Calculated properties

HSE06@PBE predicts that a (001) slab of scheelite-type PbWO₄ (I4₁/a, No. 88) (6.1 Å film) has a VBM depth below vacuum of 8.28 eV.
DFT-PBEsol predicts that a (110) slab of rock-salt LuS (7.5 Å film) has a workfunction of 3.17 eV.
PBE+D3 predicts that a (112̄0) slab of CuPt-ordered Ga₀.₅Al₀.₅As (R3m, No. 160) (10.1 Å film) has a VBM depth below vacuum of 5.12 eV.
DFT-PBEsol predicts that a (112̄0) slab of SrLi₄CTe (R3m, No. 160) (6.4 Å film) (remark: doubtful: the cells may differ in a second way, such as a distortion that only some of them made, so their differences needn't come from the stated change) has an E_vac − E_CBM of 2.81 eV.
DFT-PBE predicts that N substituting for O in CuO (P42/mmc) (12.5% N) has a unit-cell parameter a of 2.946 angstrom, a c-axis length of 5.140 angstrom, an average distance from the impurity site to the 4 nearest atoms of 1.927 angstrom and a relative change in volume per atom of -0.796 %.
DFT-r2SCAN gives a (110) slab of thorium germanide (ThGe₂) (I4₁/amd, No. 141) (5.7 Å film) a surface formation energy of 0.81 J m⁻².
DFT-PBEsol gives the (11-20) surface of Al2PAs (R3m) (7.9 Å film) a surface formation energy of 0.87 J m⁻².
DFT-r2SCAN gives a neutral hydrogen interstitial defect in zirconium niobium tungsten nitride (ZrNbW₂N₄) (Pmm2, No. 25) (32-atom cell, from the pure elements) (remark: doubtful: it includes the strain energy of another functional's geometry) an energy of formation of 1.63 eV.
GW (G₀W₀@PBE) gives ordered InSe₀.₅S₀.₅ (R3m, No. 160) a theoretical electronic band gap of 1.03 eV.
DFT-PBE predicts that a neutral copper antisite on the aluminum site in ordered CuIn₀.₅Al₀.₅O₂ (R3̄m, No. 166) (32-atom cell) has a theoretical maximum gap around the Fermi energy of 0.399 eV and a theoretical gap between the highest occupied and lowest unoccupied levels of 0.000 eV.
DFT-r2SCAN predicts that a (0001) slab of A-type Y₂O₃ (5.8 Å film) has a surface formation energy of 0.91 J m⁻². As measured, Y2O3 (cubic, Ia-3) has a mean surface energy of 1.66 J/m² (surface enthalpy).
DFT-HSE06 predicts that a nanosheet of manganese chloride (MnCl₃) (P3₂12, No. 153) (1 layer) (remark: not the ground state) has a magnetic moment per atom of 1.00 μB/atom.